DFT results

Crystal  Symmetry  System  Theory  Remark  Result
GaSe-like InS monolayer supported on a polar α-In₂Se₃-like In₂S₃ monolayer  -  (1×1)/(1×1) cell, polar layer strained to fit, dipole directed at the GaSe-type InS on the fourfold-metal side  optB86b-vdW  not checked against measurements; this method probably binds layers somewhat too strongly  E_b 19.08 meV/Å²
gas-phase ion-pair formation e⁻ + ZrF3(NMe2) → ZrF3⁻ + NMe2⁺ (rearranged) + e⁻  -  -  r2SCAN-D4//ωB97X-D3(BJ)  not checked against measurements  0 K thermochemical limit for the reaction 8.84 eV
wurtzite GaN  P63mc  Mg on Ga's site next to Mn on Ga's site, charge 0, spin 3/2, about Cs symmetry, nucleus: Mn with 4 N at 1.81 to 1.94 Å, part of the defect and with the most spin  PBEsol on HSE06 geometries  not checked against measurements  manganese-55 quadrupolar coupling constant 66.4 MHz
the product complex of the gas-phase abstraction CrO2Cl2 + CH3 → CrO2Cl + CH3Cl  -  doublet  r2SCAN-D4//ωB97X-D3(BJ)  not checked against measurements  ΔH_298 with respect to the isolated reactants -93.8 kJ/mol
IrSi  Pnma  interstitial S, most stable site, S next to 1 Si and 3 Ir, host Si displaced off the lattice sites, S taken from S2 gas  r²SCAN  not checked against measurements  E_sol (no ZPE) 2.27 eV; heat of solution with zero-point correction 2.33 eV
cubic indium phosphide  F-43m, No. 216  point defect Fe(In), charge -1, spin 2, about D2d symmetry, nucleus: P with 4 In at 2.56 to 2.57 Å, 6.42 Å from the atom with the most spin, mean of 4 alike  r2SCAN on HSE06 geometries  -  Voronoi spin population of the atom 0.011 electrons
amorphous InGaZnO_x (In/Ga/Zn molar ratio 3/1/1)  -  Zn atom (bonded to 5 O; to 3 O without the defect; 2.44 Å from the defect) at interstitial H (charge -1; as a hydroxyl; nearest metals Zn at 2.4 Å, Zn at 2.7 Å, In at 2.7 Å, In at 2.9 Å and In at 2.9 Å)  LAK on r2SCAN geometries  such values missed their lab check; a learned potential made the glass; metals trap two of the electrons, and in HSE06 such forms are almost never as stable as charge +1; includes a lasting rearrangement of the glass  C_Q(⁶⁷Zn) -18.0 MHz
polar Pca2_1 Hf₀.₅Zr₀.₅O₂(001) slab between the N faces of two TiN(111) electrodes shorted together  -  8 cation planes thick, ordered alloy, rock-salt TiN strained to fit the film, abrupt single-domain model, polarization counted from cubic fluorite, at the interface that the polarization points away from  r2SCAN+rVV10  not checked against measurements; an electrode reconstructed  number of contacts per unit area between film O and electrode Ti atoms 8.8 per nm²; d_min(O_film–Ti_electrode) 1.93 angstrom; mean contact distance between the film's oxygen and the electrode's titanium atoms 2.05 angstrom; number of contacts per unit area between film Hf and electrode Ti atoms 5.0 per nm²; d_min(Hf_film–Ti_electrode) 3.09 angstrom; mean contact distance between the film's hafnium and the electrode's titanium atoms 3.50 angstrom